First-principles data

Task: estimate the r²SCAN+rVV10 result for layered hexagonal (held flat) AlN with In on 4.17% of the cation sites and Y on 4.17% of the cation sites (stress-free, one quasi-random Al44In2Y2N48 cell).
Answer: effective coordination of N atoms 4.5 and average bond length l$_{av}$ of N 1.961 angstrom

Task: estimate the r²SCAN+rVV10 result for layered hexagonal (held flat) AlN with Ga on 16.7% of the cation sites and La on 16.7% of the cation sites (stress-free, one quasi-random Al32Ga8La8N48 cell).
Answer: effective coordination of N atoms 3.6 and average bond length l$_{av}$ of N 1.963 angstrom